Calculated properties

According to DFT-r2SCAN, CsCu3SeS2 [#131] has a shear modulus of 23 GPa and an elastic modulus (E) of 62 GPa.
At the r2SCAN+rVV10 level, the (1 0 3) facet of lead bismuth telluride (Pb3Bi2Te6) [#70] shows a VBM depth below vacuum of 4.90 eV.
At the DFT-r2SCAN level, the (1 0 0) facet of calcium iron oxide (CaFeO3) [#62] shows a surface energy σ of 1.03 J m-2.
At the DFT-r2SCAN level, barium sulfide (BaS8) [#15] shows an E_f of -0.52 eV/atom.
According to DFT-r2SCAN, Sr18NiTi6Ge2O36 [#69] (remark: without LO-TO splitting) has a highest-frequency Γ mode without LO–TO splitting of 826 cm⁻¹.
At the r2SCAN+rVV10 level, the (0 1 5) facet of lanthanum indium selenide (LaInSe2) [#38] shows a surface energy σ of 0.77 J m-2.
According to r2SCAN+rVV10, Pr2O2S [P63/mmc] has a shear modulus of 55 GPa and an elastic modulus (E) of 142 GPa.
According to DFT-r2SCAN, barium palladium antimonide (BaPd5Sb4) [#85] has an E_f of -0.56 eV/atom.
At the ensemble Monte Carlo (on r2SCAN's valleys corrected by HSE06) level, Cd2GaAsS2 [#156] shows a drop in electron drift velocity from its peak to its value at twice the peak field of 29 %, a peak electron drift velocity of 2.30 10⁷ cm/s, a field required for 90% of maximum electron velocity of 16 kV/cm, an electron drift mobility in the field direction from Monte Carlo simulation of 1900 cm² V⁻¹ s⁻¹, a field strength at which the electron drift velocity v_d peaks of 23 kV/cm and an ensemble-averaged electron energy at a field strength of 100 kV/cm of 1.103 eV.
At the DFT-r2SCAN level, YAlTeO6 [#163] shows a shear modulus of 86 GPa and an elastic modulus (E) of 220 GPa.
At the PBEsol, with the gap widened to HSE06's level, lithium holmium sulfide (LiHoS2) [#166] (carriers: electrons) (remark: 4f levels left out) shows a high-frequency dielectric constant with the band gap corrected to the HSE06 value of 5.4 and a static dielectric constant with the band gap corrected to the HSE06 value of 19.5.
At the DFT-r2SCAN level, the Sr-La-Mn-Sn compound SrLaMn2Sn2 [#99] shows a magnetic moment of 0.00 Bohr magnetons per atom.
At the strained cells' stresses (r2SCAN) level, half-Heusler ZrPdPb (temperature: 900, bands: hse06, carriers: holes, doping: 19) shows a longitudinal elastic modulus (AMSET input) of 189 GPa.
At the r2SCAN+rVV10 level, GeSbAsTe [#160] shows a shear modulus of 22 GPa and an elastic modulus (E) of 54 GPa.
According to r2SCAN+U+rVV10, copper beryllium fluoride (CuBeF4) [#62] (remark: the magnetic order is undecided) has a magnetic moment of 0.00 Bohr magnetons per atom.
At the r2SCAN+rVV10 level, Sn2SbTe2 [#160] shows a bulk elastic modulus of 35 GPa.
According to DFT-r2SCAN, Al4SnSb2Se [#121] has an E_f of -0.28 eV/atom.
At the DFT-HSE06 level, CuHgZnAlSe4 [#82] shows an atomic volume of 23.9 Å3/atom.
According to optB86b-vdW, silver bismuth titanium oxide (AgBiTi2O6) [#146] has an E_f of -2.27 eV/atom.
At the Boltzmann equation in PET-MAD, on a structure that the potential relaxed and DFT didn't level, Ag3Au3In2Ga4O12 [#189] (temperature: 300, grain: 50) shows an orientationally averaged κ_ph at T = 300 K from the BTE with MLIP force constants of 10.83 W m⁻¹ K⁻¹, a lattice thermal conductivity (LTC) along the highest-LTC direction, MLFF-based BTE, 300 K of 10.94 W m⁻¹ K⁻¹, a smallest principal value of the MLIP-based BTE lattice thermal conductivity tensor at 300 K of 10.77 W m⁻¹ K⁻¹, a ratio of largest to smallest principal lattice thermal conductivity at 300 K from the phonon Boltzmann equation with a machine-learnt potential of 1.02, a mean lattice contribution to the thermal conductivity at 300 K with all elements monoisotopic (Boltzmann equation, machine-learnt potential) of 10.93 W m⁻¹ K⁻¹ and a mean ratio of phonon linewidth to phonon frequency at 300 K from the Boltzmann equation with MLIP force constants of 1.52 %.
At the DFT-r2SCAN level, the Na-Li-Mg-Sn compound Na4Li7MgSn4 [#215] shows an E_f of -0.35 eV/atom.
At the DFT-r2SCAN level, Chevrel-phase MgMo3Se4 [P-1] shows a bulk elastic modulus of 59 GPa.
According to r2SCAN+rVV10, Mg6Zr2Zn [I4/mmm] has a magnetic moment of 0.00 Bohr magnetons per atom.
According to strained cells' levels (r2SCAN, without spin-orbit coupling), gallium telluride (Ga2Te3) [#122] (temperature: 600, bands: hse06, carriers: holes, doping: 19) has a hole deformation potential of 1.6 eV.